Calculated properties

La1 Pd3 S4 (Pm-3n); HSE06; calculated band gap 0.00 eV
C14H14O5 (P-1); HSE06; calculated band gap 2.85 eV
Ag2 I1 O6 Y1 (R-3); HSE06; calculated band gap 2.95 eV
AuAs2 (Pa-3); HSE06; calculated band gap 0.00 eV
Ca1 Hf2 N4 Ti1 (Imma); HSE06; calculated band gap 0.00 eV
C11H11N3S2 (P-1); HSE06; calculated band gap 3.71 eV
Sb2 Te3 (C2/m); HSE06; calculated band gap 0.52 eV [experiment: Sb2 Te3 (R-3m): band gap = 0.3 eV (300 K)]
Y3Rh4Ge13 (Pm-3n); r2SCAN; calculated band gap 0.00 eV
C₄H₁₂Cl₉NW₃ (P-3m1); HSE06; calculated band gap 1.53 eV
Hf1 Li3 Pu2 Se6 (C2/m); HSE06; calculated band gap 0.00 eV
RbAg5F8 (C2/m); r2SCAN; calculated band gap 0.00 eV
Sr2MgMoN4 (Pmmn); r2SCAN; calculated band gap 1.97 eV
C₃H₇O₂N (P-1); HSE06; calculated band gap 7.51 eV
Cl12 Mn1 Rb4 Sb1 (P4/mmm); HSE06; calculated band gap 1.01 eV
Cl6 K1 Re1 Tl1 (P-31c); HSE06; calculated band gap 2.96 eV
CdAsSe2Cl (C2/m); HSE06; calculated band gap 1.54 eV